Within r2SCAN+rVV10, EuPd15Se32 (P1) is found to have a shear modulus of 20 GPa and a Young's modulus of 51 GPa. Within r2SCAN, Mn4Pt12B (Im-3m, #229) is found to have a shear modulus of 67 GPa and a Young's modulus of 181 GPa. Ge5TeS9 (P-4, #81) was studied in r2SCAN, where its shear modulus equals 15 GPa and its Young's modulus equals 37 GPa. TlInF4 (C2/c, #15) was studied in r2SCAN, where its shear modulus equals 17 GPa and its Young's modulus equals 43 GPa. TaWC2 (P63/mmc, #194) was studied in r2SCAN, where its shear modulus equals 171 GPa and its Young's modulus equals 444 GPa. Within r2SCAN+rVV10, NbMnFe2Sn8 (P422, #89) is found to have a shear modulus of 47 GPa and a Young's modulus of 119 GPa. Si9O4N6 (P21, #4) was studied in r2SCAN, where its shear modulus equals 84 GPa and its Young's modulus equals 203 GPa. Within r2SCAN+U, CaFeTeO6 (P312) is found to have a shear modulus of 51 GPa and a Young's modulus of 132 GPa. Within r2SCAN+rVV10, Ge3O5(OH)2 (C2, #5) is found to have a shear modulus of 84 GPa and a Young's modulus of 201 GPa. Ti2Ge2N (P63/mmc, #194) was studied in r2SCAN, where its shear modulus equals 77 GPa and its Young's modulus equals 197 GPa. Within r2SCAN+U, NiTiO3 (R3c) is found to have a shear modulus of 85 GPa and a Young's modulus of 223 GPa. Within r2SCAN, Ti3Tc2Cd (P4/mmm) is found to have a shear modulus of 65 GPa and a Young's modulus of 171 GPa.